Calculated properties

At the optB88-vdW//r2SCAN+rVV10 level, (tert-butylimido)tris(dimethylamido)tantalum adsorbed on clean Cu(111) surface (1.48 nm² cell) (remark: not checked against measurements) shows a molecular adsorption energy (negative if bound) of -1.61 eV.

According to ωB97M-V//r2SCAN+rVV10, bis(ethylcyclopentadienyl)ruthenium adsorbed on a full inhibitor layer of octylphosphonic acid (bound by OctPO3H2 + OH* → PC8H18O3* + H2O; 4.1 per nm²), less one molecule per cell, on amorphous SiO2 with 4.1×10¹⁴ OH/cm² (1.45 nm² cell) (remark: not checked against measurements; one patch of a glass that a learned potential made; the reference layer relaxed to a lower form; the slab has a lower form) has a molecular adsorption energy (negative if bound) of -0.87 eV.

At the r2SCAN+rVV10 level, HfCl4 adsorbed on a full inhibitor layer of aniline (bound by aniline → C6H6N* + H*; 1.7 per nm²), less one molecule per cell, on bare RuO2(110) (1.18 nm² cell) (remark: not checked against measurements; r2SCAN+rVV10's magnetism here may be an artefact) shows a molecular adsorption energy (negative if bound) of -3.40 eV.

At the optB88-vdW//r2SCAN+rVV10 level, tricarbonyl(1,3-cyclohexadiene)ruthenium adsorbed on a full inhibitor layer of aniline (bound by aniline → C6H6N* + ½ H2; 4.5 per nm²), less one molecule per cell, on bare TiN(100) surface (1.78 nm² cell) (remark: not checked against measurements) shows a molecular adsorption energy (negative if bound) of -0.76 eV.

At the optB88-vdW//r2SCAN+rVV10 level, MoO2Cl2 adsorbed on a full inhibitor layer of (dimethylamino)trimethylsilane (bound by SiMe3(NMe2) + F* → C2H6N* + SiC3H9F; 2.5 per nm²), less one molecule per cell, on amorphous HfO2 with 6.7 F per nm² (1.19 nm² cell) (remark: not checked against measurements; one patch of a glass that a learned potential made; the slab has a lower form) shows a molecular adsorption energy (negative if bound) of -1.29 eV.

According to r2SCAN+rVV10, tetrakis(dimethylamido)hafnium adsorbed on a full inhibitor layer of butanethiol (bound by BuSH + NH2* → C4H9S* + NH3; 3.4 per nm²) on dimerized Si(100)-(2×1) slab bearing one NH2 per dimer along one side of the row and one H per dimer along the other (1.18 nm² cell) (remark: not checked against measurements) has a molecular adsorption energy (negative if bound) of -0.66 eV.

At the r2SCAN+rVV10 level, H2 adsorbed on a full inhibitor layer of (diethylamino)trimethylsilane (bound by SiMe3(NEt2) → SiC7H18N* + ½ H2; 1.9 per nm²) on bare Ru(0001) (1.57 nm² cell) (remark: this method missed its lab check on layers' densities and losses; includes a rearrangement of the surface; the adsorbed molecule has a nearly broken bond) shows a molecular adsorption energy (negative if bound) of -0.13 eV.

According to optB88-vdW//r2SCAN+rVV10, HfCl4 adsorbed on a full inhibitor layer of FC6H4NH2 (bound by FC6H4NH2 → C6H5NF* + ½ H2; 2.7 per nm²), less one molecule per cell, on clean W(110) surface (1.48 nm² cell) (remark: not checked against measurements) has a molecular adsorption energy (negative if bound) of -1.75 eV.